Simulation summary

Task: estimate the PBE result for a neutral B interstitial defect (B(i)) in orthorhombic PtPdSi2 in #26 (32-atom cell).
Answer: density of states within about 0.4 eV of the Fermi level 0.288 states/eV per atom

Q: What does PBE give for a neutral Cu vacancy (VCu) in B2 PdCu in #221 (32-atom cell) (remark: doubtful)?
A: The density of states within about 0.4 eV of the Fermi level is 0.731 states/eV per atom.

Q: What does rev-vdW-DF2 give for a Ni-on-Li substitution (NiLi) (3-fold site) in hexagonal LiCaSn in #187 (1 in 12)?
A: The density of states within about 0.4 eV of the Fermi level is 0.510 states/eV per atom.

Q: What does GFN1-xTB (tight binding) give for a neutral C vacancy (site 4 of 4) in GeSi9C4 in Cm (42-atom cell)?
A: The density of states within about 0.4 eV of the Fermi level is 0.180 states/eV per atom.

Q: What does PBEsol give for a neutral N interstitial defect (N(i)) in tetragonal TaAl in #123 (32-atom cell)?
A: The density of states within about 0.4 eV of the Fermi level is 0.475 states/eV per atom.

Task: estimate the rev-vdW-DF2 result for a neutral Nb vacancy (VNb) in hexagonal NbMoSe2Te2 in #187 (24-atom cell).
Answer: density of states within about 0.4 eV of the Fermi level 0.478 states/eV per atom

Task: estimate the WC result for a Zn-on-Pt substitution (ZnPt) in orthorhombic PtAgCuIn in #47 (25% Zn) (remark: doubtful: the k-mesh, or the interpolation on it, may be too coarse).
Answer: density of states within about 0.4 eV of the Fermi level 0.332 states/eV per atom

Q: What does rev-vdW-DF2 give for a neutral Nb vacancy (VNb) in hexagonal NbMoTe4 in #187 (24-atom cell)?
A: The density of states within about 0.4 eV of the Fermi level is 0.376 states/eV per atom.

Task: estimate the LDA result for orthorhombic AuPTeI in #26.
Answer: density of states within about 0.4 eV of the Fermi level 0.425 states/eV per atom

Task: estimate the PBE result for a neutral Si vacancy (VSi) (next to 3 Co, 1 Ni and 6 Si) in trigonal Co2NiSi6 in #164 (36-atom cell).
Answer: density of states within about 0.4 eV of the Fermi level 0.310 states/eV per atom

Q: What does PBEsol give for a Sb-on-Sn substitution (SbSn) (next to 3 Au, 2 Pd and 2 Sn) in monoclinic InPdAu3Sn3 in #6 (8.33% Sb) (remark: doubtful: the cells may differ in a second way, such as a distortion that only some of them made, so their differences needn't come from the stated change)?
A: The density of states within about 0.4 eV of the Fermi level is 0.365 states/eV per atom.

Task: estimate the PBE result for a neutral Ge vacancy (VGe) (next to 1 Ge and 3 Si) in trigonal Sn3Ge2Si in #156 (24-atom cell).
Answer: density of states within about 0.4 eV of the Fermi level 0.292 states/eV per atom